- PtAs (P63/mmc), (11-20) surface, 3.9 Å film: GGA-PBE (remark: doubtful) electronic density of states near the Fermi level (within about 0.4 eV) 0.363 states/eV per atom